Relaxed structures from a DFT study of AlClF2 adsorbed on Al-terminated D023-ZrAl3(110)

They can include metastable forms and reference structures, such as a clean host or a free molecule. Learned potentials proposed many of the starting structures, and made any amorphous part.

A slab (Al67ClF2Zr18), relaxed in rev-vdW-DF2 with the first 48 atoms held:
88
Lattice="12.1265 0 0 -0.2084 12.1247 0 0 0 25" pbc="T T F"
Al 6.063 0 6
Al 0.993 1.01 6
Al 8.05 2.021 6
Al 2.979 3.031 6
Al 10.036 4.042 6
Al 4.966 5.052 6
Al -0.104 6.062 6
Al 6.952 7.073 6
Al 1.882 8.083 6
Al 8.938 9.094 6
Al 3.869 10.104 6
Al 10.925 11.114 6
Al 3.529 0.505 7.417
Zr 10.662 1.439 7.417
Zr 5.437 2.602 7.417
Al 0.444 3.537 7.417
Al 7.502 4.546 7.417
Zr 2.508 5.481 7.417
Zr 9.41 6.644 7.417
Al 4.416 7.579 7.417
Al 11.474 8.588 7.417
Zr 6.481 9.523 7.417
Zr 1.256 10.685 7.417
Al 8.389 11.62 7.417
Al 6.063 0 8.834
Al 0.993 1.01 8.834
Al 8.05 2.021 8.834
Al 2.979 3.031 8.834
Al 10.036 4.042 8.834
Al 4.966 5.052 8.834
Al -0.104 6.062 8.834
Al 6.952 7.073 8.834
Al 1.882 8.083 8.834
Al 8.938 9.094 8.834
Al 3.869 10.104 8.834
Al 10.925 11.114 8.834
Zr 3.451 0.581 10.25
Al 10.584 1.516 10.25
Al 5.515 2.525 10.25
Zr 0.522 3.46 10.25
Zr 7.423 4.623 10.25
Al 2.43 5.558 10.25
Al 9.488 6.567 10.25
Zr 4.495 7.502 10.25
Zr 11.396 8.665 10.25
Al 6.403 9.599 10.25
Al 1.334 10.608 10.25
Zr 8.467 11.543 10.25
Al 6.063 0.001 11.575
Al 8.053 2.023 11.582
Al 10.034 4.038 11.582
Al -0.105 6.063 11.575
Al 1.887 8.081 11.606
Al 3.871 10.1 11.605
Al 1.01 1.022 11.715
Al 2.968 3.021 11.716
Al 4.976 5.072 11.723
Al 6.932 7.062 11.722
Al 8.949 9.105 11.716
Al 10.914 11.097 11.715
Zr 5.451 2.608 13.044
Zr 9.404 6.63 13.044
Zr 10.674 1.428 13.061
Zr 2.489 5.483 13.052
Zr 6.479 9.542 13.051
Zr 1.276 10.667 13.052
Al 3.494 0.564 13.352
Al 0.512 3.463 13.415
Al 7.428 4.619 13.435
Al 4.417 7.578 13.426
Al 11.415 8.622 13.352
Al 8.465 11.554 13.415
Al 6.111 0.029 14.216
Al 8.062 2.028 14.235
Al 10.029 4.03 14.235
Al 11.995 6.015 14.216
Al 1.8 7.999 14.349
Al 3.954 10.186 14.346
Al 1.001 1.003 14.548
Al 2.98 3.012 14.538
Al 4.957 5.087 14.54
Al 6.917 7.081 14.54
Al 8.958 9.094 14.538
Al 10.933 11.107 14.547
Al 1.607 10.35 15.879
F 3.429 10.386 16.148
F 1.589 8.528 16.151
Cl 0.729 11.242 17.62

A slab (Al67ClF2Zr18), relaxed in rev-vdW-DF2 with the first 48 atoms held:
88
Lattice="12.1265 0 0 -0.2084 12.1247 0 0 0 25" pbc="T T F"
Al 6.063 0 6
Al 0.993 1.01 6
Al 8.05 2.021 6
Al 2.979 3.031 6
Al 10.036 4.042 6
Al 4.966 5.052 6
Al -0.104 6.062 6
Al 6.952 7.073 6
Al 1.882 8.083 6
Al 8.938 9.094 6
Al 3.869 10.104 6
Al 10.925 11.114 6
Al 3.529 0.505 7.417
Zr 10.662 1.439 7.417
Zr 5.437 2.602 7.417
Al 0.444 3.537 7.417
Al 7.502 4.546 7.417
Zr 2.508 5.481 7.417
Zr 9.41 6.644 7.417
Al 4.416 7.579 7.417
Al 11.474 8.588 7.417
Zr 6.481 9.523 7.417
Zr 1.256 10.685 7.417
Al 8.389 11.62 7.417
Al 6.063 0 8.834
Al 0.993 1.01 8.834
Al 8.05 2.021 8.834
Al 2.979 3.031 8.834
Al 10.036 4.042 8.834
Al 4.966 5.052 8.834
Al -0.104 6.062 8.834
Al 6.952 7.073 8.834
Al 1.882 8.083 8.834
Al 8.938 9.094 8.834
Al 3.869 10.104 8.834
Al 10.925 11.114 8.834
Zr 3.451 0.581 10.25
Al 10.584 1.516 10.25
Al 5.515 2.525 10.25
Zr 0.522 3.46 10.25
Zr 7.423 4.623 10.25
Al 2.43 5.558 10.25
Al 9.488 6.567 10.25
Zr 4.495 7.502 10.25
Zr 11.396 8.665 10.25
Al 6.403 9.599 10.25
Al 1.334 10.608 10.25
Zr 8.467 11.543 10.25
Al 6.057 0.004 11.562
Al 8.052 2.018 11.586
Al 10.039 4.045 11.585
Al 12.017 6.061 11.583
Al 1.881 8.087 11.576
Al 3.87 10.107 11.622
Al 1.015 1.02 11.726
Al 2.963 3.01 11.722
Al 4.968 5.054 11.701
Al 6.935 7.059 11.719
Al 8.956 9.102 11.707
Al 10.921 11.104 11.715
Zr 10.666 1.457 13.042
Zr 2.487 5.482 13.037
Zr 6.482 9.551 13.037
Zr 5.449 2.59 13.051
Zr 9.397 6.648 13.073
Zr 1.272 10.666 13.06
Al 4.474 7.522 13.337
Al 3.5 0.524 13.445
Al 0.509 3.47 13.421
Al 11.415 8.645 13.404
Al 8.482 11.572 13.358
Al 7.416 4.627 13.485
Al 6.121 0.019 14.2
Al 8.064 2.027 14.236
Al 10.032 4.045 14.239
Al 12.007 6.056 14.236
Al 1.854 8.061 14.219
Al 3.827 10.047 14.381
Al 1.016 1.012 14.544
Al 2.97 3.009 14.54
Al 4.929 5.05 14.494
Al 8.957 9.106 14.503
Al 10.922 11.112 14.527
Al 6.935 7.094 14.649
Al 6.204 9.521 15.88
F 4.403 9.721 16.17
F 6.435 7.763 16.37
Cl 7.127 10.672 17.431

A slab (Al67ClF2Zr18), relaxed in rev-vdW-DF2 with the first 48 atoms held:
88
Lattice="12.1265 0 0 -0.2084 12.1247 0 0 0 25" pbc="T T F"
Al 6.063 0 6
Al 0.993 1.01 6
Al 8.05 2.021 6
Al 2.979 3.031 6
Al 10.036 4.042 6
Al 4.966 5.052 6
Al -0.104 6.062 6
Al 6.952 7.073 6
Al 1.882 8.083 6
Al 8.938 9.094 6
Al 3.869 10.104 6
Al 10.925 11.114 6
Al 3.529 0.505 7.417
Zr 10.662 1.439 7.417
Zr 5.437 2.602 7.417
Al 0.444 3.537 7.417
Al 7.502 4.546 7.417
Zr 2.508 5.481 7.417
Zr 9.41 6.644 7.417
Al 4.416 7.579 7.417
Al 11.474 8.588 7.417
Zr 6.481 9.523 7.417
Zr 1.256 10.685 7.417
Al 8.389 11.62 7.417
Al 6.063 0 8.834
Al 0.993 1.01 8.834
Al 8.05 2.021 8.834
Al 2.979 3.031 8.834
Al 10.036 4.042 8.834
Al 4.966 5.052 8.834
Al -0.104 6.062 8.834
Al 6.952 7.073 8.834
Al 1.882 8.083 8.834
Al 8.938 9.094 8.834
Al 3.869 10.104 8.834
Al 10.925 11.114 8.834
Zr 3.451 0.581 10.25
Al 10.584 1.516 10.25
Al 5.515 2.525 10.25
Zr 0.522 3.46 10.25
Zr 7.423 4.623 10.25
Al 2.43 5.558 10.25
Al 9.488 6.567 10.25
Zr 4.495 7.502 10.25
Zr 11.396 8.665 10.25
Al 6.403 9.599 10.25
Al 1.334 10.608 10.25
Zr 8.467 11.543 10.25
Al 8.053 2.02 11.576
Al 10.039 4.044 11.622
Al -0.104 6.055 11.56
Al 1.876 8.087 11.585
Al 3.87 10.107 11.585
Al 5.853 12.12 11.582
Al 1.003 1.031 11.725
Al 2.959 3.013 11.722
Al 4.965 5.051 11.691
Al 6.942 7.057 11.71
Al 8.951 9.109 11.711
Al 10.914 11.108 11.716
Zr 5.44 2.581 13.038
Zr 2.494 5.494 13.048
Zr 1.272 10.689 13.044
Zr 10.645 1.453 13.056
Zr 9.433 6.644 13.061
Zr 6.486 9.515 13.063
Al 3.463 0.568 13.421
Al 0.468 3.506 13.437
Al 7.443 4.605 13.358
Al 11.422 8.681 13.368
Al 8.447 11.564 13.397
Al 4.501 7.495 13.462
Al 8.031 1.989 14.22
Al -0.079 6.119 14.194
Al 1.893 8.099 14.235
Al 3.875 10.099 14.239
Al 5.85 12.108 14.236
Al 9.989 3.982 14.379
Al 0.995 1.035 14.543
Al 2.957 3.02 14.539
Al 4.955 5.012 14.474
Al 8.941 9.123 14.512
Al 10.92 11.115 14.53
Al 6.979 7.088 14.635
Al 9.501 6.34 15.909
F 9.729 4.529 16.166
Cl 7.41 6.593 16.93
F 10.552 7.018 17.029

A slab (Al67ClF2Zr18), relaxed in rev-vdW-DF2 with the first 48 atoms held:
88
Lattice="12.1265 0 0 -0.2084 12.1247 0 0 0 25" pbc="T T F"
Al 6.063 0 6
Al 0.993 1.01 6
Al 8.05 2.021 6
Al 2.979 3.031 6
Al 10.036 4.042 6
Al 4.966 5.052 6
Al -0.104 6.062 6
Al 6.952 7.073 6
Al 1.882 8.083 6
Al 8.938 9.094 6
Al 3.869 10.104 6
Al 10.925 11.114 6
Al 3.529 0.505 7.417
Zr 10.662 1.439 7.417
Zr 5.437 2.602 7.417
Al 0.444 3.537 7.417
Al 7.502 4.546 7.417
Zr 2.508 5.481 7.417
Zr 9.41 6.644 7.417
Al 4.416 7.579 7.417
Al 11.474 8.588 7.417
Zr 6.481 9.523 7.417
Zr 1.256 10.685 7.417
Al 8.389 11.62 7.417
Al 6.063 0 8.834
Al 0.993 1.01 8.834
Al 8.05 2.021 8.834
Al 2.979 3.031 8.834
Al 10.036 4.042 8.834
Al 4.966 5.052 8.834
Al -0.104 6.062 8.834
Al 6.952 7.073 8.834
Al 1.882 8.083 8.834
Al 8.938 9.094 8.834
Al 3.869 10.104 8.834
Al 10.925 11.114 8.834
Zr 3.451 0.581 10.25
Al 10.584 1.516 10.25
Al 5.515 2.525 10.25
Zr 0.522 3.46 10.25
Zr 7.423 4.623 10.25
Al 2.43 5.558 10.25
Al 9.488 6.567 10.25
Zr 4.495 7.502 10.25
Zr 11.396 8.665 10.25
Al 6.403 9.599 10.25
Al 1.334 10.608 10.25
Zr 8.467 11.543 10.25
Al 6.065 0.004 11.586
Al 8.046 2.02 11.586
Al 10.04 4.043 11.587
Al -0.102 6.067 11.572
Al 1.879 8.082 11.572
Al 3.868 10.1 11.587
Al 0.993 1.007 11.698
Al 2.966 3.018 11.712
Al 4.979 5.065 11.712
Al 6.955 7.073 11.698
Al 8.959 9.111 11.723
Al 10.907 11.093 11.723
Zr 10.639 1.441 13.039
Zr 9.435 6.633 13.045
Zr 6.479 9.546 13.039
Zr 1.267 10.66 13.045
Zr 5.428 2.611 13.072
Zr 2.506 5.483 13.068
Al 3.458 0.557 13.441
Al 0.516 3.443 13.371
Al 7.447 4.615 13.442
Al 4.511 7.508 13.371
Al 11.429 8.632 13.436
Al 8.451 11.56 13.412
Al 6.061 0.011 14.241
Al 8.038 2.022 14.241
Al 10.041 4.033 14.237
Al 12.021 6.032 14.221
Al 1.912 8.084 14.221
Al 3.877 10.098 14.237
Al 0.962 0.979 14.483
Al 6.983 7.104 14.483
Al 8.957 9.109 14.541
Al 10.91 11.095 14.541
Al 2.973 2.973 14.605
Al 5.023 5.06 14.606
Al 2.625 5.364 15.936
F 2.584 3.57 16.363
F 4.418 5.438 16.362
Cl 1.556 6.413 17.464

A slab (Al67ClF2Zr18), relaxed in rev-vdW-DF2 with the first 48 atoms held:
88
Lattice="12.1265 0 0 -0.2084 12.1247 0 0 0 25" pbc="T T F"
Al 6.063 0 6
Al 0.993 1.01 6
Al 8.05 2.021 6
Al 2.979 3.031 6
Al 10.036 4.042 6
Al 4.966 5.052 6
Al -0.104 6.062 6
Al 6.952 7.073 6
Al 1.882 8.083 6
Al 8.938 9.094 6
Al 3.869 10.104 6
Al 10.925 11.114 6
Al 3.529 0.505 7.417
Zr 10.662 1.439 7.417
Zr 5.437 2.602 7.417
Al 0.444 3.537 7.417
Al 7.502 4.546 7.417
Zr 2.508 5.481 7.417
Zr 9.41 6.644 7.417
Al 4.416 7.579 7.417
Al 11.474 8.588 7.417
Zr 6.481 9.523 7.417
Zr 1.256 10.685 7.417
Al 8.389 11.62 7.417
Al 6.063 0 8.834
Al 0.993 1.01 8.834
Al 8.05 2.021 8.834
Al 2.979 3.031 8.834
Al 10.036 4.042 8.834
Al 4.966 5.052 8.834
Al -0.104 6.062 8.834
Al 6.952 7.073 8.834
Al 1.882 8.083 8.834
Al 8.938 9.094 8.834
Al 3.869 10.104 8.834
Al 10.925 11.114 8.834
Zr 3.451 0.581 10.25
Al 10.584 1.516 10.25
Al 5.515 2.525 10.25
Zr 0.522 3.46 10.25
Zr 7.423 4.623 10.25
Al 2.43 5.558 10.25
Al 9.488 6.567 10.25
Zr 4.495 7.502 10.25
Zr 11.396 8.665 10.25
Al 6.403 9.599 10.25
Al 1.334 10.608 10.25
Zr 8.467 11.543 10.25
Al 8.049 2.028 11.56
Al 10.032 4.039 11.622
Al 12.019 6.062 11.577
Al 1.884 8.088 11.582
Al 3.866 10.101 11.585
Al 5.86 12.121 11.585
Al 1.003 1.026 11.71
Al 2.98 3.032 11.691
Al 4.987 5.07 11.721
Al 6.942 7.053 11.725
Al 8.95 9.1 11.716
Al 10.912 11.099 11.711
Zr 5.452 2.589 13.048
Zr 2.505 5.502 13.038
Zr 6.465 9.519 13.044
Zr 10.638 1.44 13.06
Zr 9.428 6.631 13.056
Zr 1.251 10.694 13.063
Al 0.503 3.477 13.358
Al 7.479 4.578 13.436
Al 4.483 7.515 13.421
Al 11.417 8.644 13.397
Al 8.441 11.527 13.367
Al 3.445 0.588 13.463
Al 8.025 1.965 14.194
Al -0.085 6.095 14.22
Al 1.887 8.1 14.236
Al 3.863 10.11 14.239
Al 5.845 12.109 14.235
Al 10.085 4.103 14.379
Al 2.991 3.072 14.474
Al 4.989 5.063 14.539
Al 6.95 7.048 14.543
Al 8.944 9.094 14.53
Al 10.922 11.087 14.511
Al 0.968 0.997 14.636
Al 10.572 1.746 15.907
F 10.349 3.557 16.166
Cl 0.536 1.494 16.931
F 9.515 1.069 17.022
